Q: What does transition-state theory on rev-vdW-DF2//r²SCAN+rVV10 give for the reaction HfCp(NMe2)3 → Hf(C5H5)(NMe2)2* + NMe2* (HfCp(NMe2)3 = (cyclopentadienyl)tris(dimethylamido)hafnium) at a full inhibitor layer of 3-hexyne (bound by hexyne → C6H9* + ½ H2; 2.7 per nm²) on clean copper (111) surface (1.48 nm² surface unit cell, gas-phase pressure of 10 Pa) (remark: not checked against measurements; from a constrained structure, not a true saddle; the final products' energy is unknown; with estimated vibrations)?
A: The log10 of the net turnover frequency in s⁻¹ at 150 °C, neglecting competing reactions is -33.7, the log10 of the net turnover frequency in s⁻¹ at 250 °C, neglecting competing reactions is -28.3 and the log10 of the net turnover frequency in s⁻¹ at 350 °C, neglecting competing reactions is -24.6.

Q: What does r²SCAN+rVV10 give for the reaction MoO2Cl2 → MoO2Cl* + Cl* at a full inhibitor layer of butyl(dimethylamino)dimethylsilane (bound by SiMe2(nBu)(NMe2) → SiC8H20N* + ½ H2; 2.0 per nm²) on bare Mo(110) (1.54 nm² cell) (remark: not checked against measurements; the inhibitors move aside, over an unknown barrier)?
A: The reaction energy from the separated reactants to the adsorbed products is -4.34 eV.

Q: What does LAK with a full core hole on r²SCAN geometries give for an O atom (neighbours In at 2.05 Å (which has 5 O), In at 2.08 Å (5 O), In at 2.20 Å (6 O); 2.98 Å from the defect) at an O vacancy (charge +2; the missing O was bonded to 1 In, 1 Ga and 2 Zn; nearest metals Zn at 2.0 Å, Zn at 2.3 Å, In at 2.6 Å, Ga at 2.6 Å and In at 3.3 Å) in amorphous In-Ga-Zn oxide (In:Ga:Zn = 3:1:2) (1 eV broadening, energy scale calibrated to ZnO's measured peak) (remark: not checked against measurements; a learned potential made the glass)?
A: The O K-edge XAS peak cross-section (1st of 5 peaks) is 0.73 Mb, the oxygen K-edge photoabsorption cross section at peak 2 of 5 is 0.81 Mb, the σ_peak (O K-edge XAS, peak 3 of 5) is 0.57 Mb, the oxygen K-edge X-ray absorption cross section at peak 4 of 5 is 0.59 Mb and the oxygen K-edge X-ray absorption cross section at peak 5 of 5 is 0.41 Mb.

Task: estimate the rev-vdW-DF2 result for Al/Ru-terminated RuAl(110) with one Al atom 2.1 Å below the surface replaced by Cl.
Answer: signed vertical distance of Cl above the clean slab's top atoms -1.74 Å, deviation of the chlorine atom from the regular lattice position 0.44 Å, minimum Cl–Ru interatomic distance 2.30 Å, minimum Cl–Al interatomic distance 2.78 Å, q_Bader(Cl) -0.45 e and maximum host-atom displacement Δr_max 0.23 Å

Q: What does HSE06-D3(BJ)//r²SCAN+rVV10 give for the etch step (*Si)2(*SiH)SiH + H2O2(g) → (*Si)2SiH(OH) + *SiH(OH) (H2O2 breaking the Si-Si dimer bond) on Si(100)-(2×1) passivated with one H per dimer atom (two per dimer) (surface unit cell of 1.18 nm²) (remark: r2SCAN+rVV10 missed its lab check on barriers; a higher saddle may lie on the way; a lower path may exist; other bonds change too; the etchant has already bound at the start; the saddle may be that of another motion)?
A: The ΔE‡ from an intermediate is 1.98 eV and the transition state energy with respect to the separated reactants is 1.11 eV.

Q: What does PBEsol ΔSCF on r²SCAN+rVV10 geometries give for a C atom (in C5H7O2; bonded to 3 H and C; one of 2 alike) of reacted acetylacetone (enol) (split into C5H7O2 (on Hf) and H (on O)) on hydroxylated monoclinic HfO2(-111), with 2.3 terminal OH and 2.3 bridging OH per nm² (coverage 0.76 per nm²) (remark: its lab check passed, but had no case like this; other products may be lower)?
A: The C 1s XPS peak position on a binding-energy scale zeroed at the adsorbate-free surface's vacuum level and calibrated with one measured line is 290.32 eV.

Q: What does r²SCAN with a full core hole give for an O atom (neighbours Ga at 1.90 Å (which has 4 O), Ga at 1.94 Å (5 O), Zn at 1.99 Å (4 O), In at 2.24 Å (6 O)) in a-InGaZnO4 at a low density of 5.53 g/cm³ (quenched structure 1, no defects, broadening of 1 eV, energy axis shifted so the ZnO peak matches experiment) (remark: not checked against measurements; a learned potential made the glass)?
A: The O K-edge XAS peak cross-section (1st of 2 peaks) is 0.86 Mb and the oxygen K-edge photoabsorption cross section at peak 2 of 2 is 1.14 Mb.

Task: estimate the r²SCAN+rVV10 result for layered hexagonal (held flat) ZnO with Mg on 16.7% of the cation sites (clamped to the wurtzite phase's (0001) plane at +2% biaxial strain, one quasi-random Zn40Mg8O48 cell) (remark: the same calculation in HSE06 missed its lab check).
Answer: calculated E_gap (counting any defect levels) 1.92 eV

Q: What does r²SCAN+rVV10 give for TiO2:In,Sb (rutile, 1 In_Ti + 1 Sb_Ti in 8 f.u.) (lowest in energy of the arrangements tried, relaxed to σij = 0, Cm space group, indexed on the ideal rutile cell with a ≤ b) (remark: not checked against measurements; undoped rutile TiO2 comes out much too soft; includes local shifts around the defects)?
A: The average Ti polar off-centering along a is 0.042 Å, the mean polar displacement Δ_Ti along b is 0.042 Å and the mean polar displacement Δ_Ti along c is 0.054 Å.

Q: What does r²SCAN+rVV10 give for wz-GaN with a cation-site B concentration of 4.17% ((0001) growth plane, +3% biaxial strain, disorder represented by a single quasi-random Ga46B2N48 supercell) (remark: this method missed its lab check)?
A: The optical dielectric constant normal to the c-axis is 5.67 and the ε∞ (E ∥ c) is 5.59.

Task: estimate the r²SCAN+rVV10 result for a F monomer on Al(111).
Answer: closest Al separation at the diffusion saddle point (lowest-barrier hop) 1.76 Å, Δz from the clean surface's topmost atom, at the saddle point of the hop with the lowest activation energy 1.53 Å and magnitude of the adatom's Hirshfeld spin moment at the transition state of the lowest-barrier hop 0.00 μB

Q: What does binary-encounter-Bethe (BEB) theory on Hartree-Fock orbitals with an ωB97M-V threshold give for gaseous CFCl2 (name: dichlorofluoromethyl radical) (remark: not checked against measurements)?
A: The electron-impact TICS at 10 eV is 0.0611 Å², the electron-impact TICS at 12 eV is 0.204 Å², the electron-impact TICS at 15 eV is 0.748 Å², the electron-impact TICS at 20 eV is 2.36 Å², the electron-impact TICS at 30 eV is 5.01 Å² and the electron-impact TICS at 50 eV is 7.48 Å².

Q: What does rev-vdW-DF2 give for surface-bound CH3C(CH3)CH3 on silicon-terminated tetragonal WSi2(112)?
A: The d(C_ads–Si_surf), shortest is 1.95 Å and the longest intra-adsorbate C-C bond length is 1.54 Å.

Q: What does PBE0-D3(BJ) give for the gas-phase reaction Ta(NtBu)(OiPr)3 → Ta(NtBu)(OiPr)2 + OiPr (remark: not checked against measurements)?
A: The bond dissociation energy at 298 K (as an enthalpy) is 470.0 kJ mol⁻¹ and the ΔrS(298 K, 1 bar) is 228 J/(mol K).

Task: estimate the DFT-PBEsol result for the P21/c monoclinic phase of ZrO2 with Nd dopants at 6.25% of cation sites and charge-neutralizing O vacancies at 1.56% of sites (0% biaxial strain relative to the polar phase's (111) plane, lowest-energy orientation for this phase, one Zr30Nd2O63 SQS cell) (remark: not checked against measurements).
Answer: shortest pseudocubic lattice parameter 4.953 Å, intermediate edge length of the pseudocubic cell 5.090 Å and longest edge of the pseudocubic cell 5.305 Å

Task: estimate the r²SCAN+rVV10 result for rutile TiO2 ((111) film at -3% biaxial strain, space group Cm, the ideal rutile cell's axes a ≤ b) (remark: not checked against measurements).
Answer: cell length a 4.486 Å, cell length b 4.486 Å, lattice parameter c 2.963 Å, volume per formula unit 29.78 Å3 and maximum deviation of the cell angles from 90° 2.0 °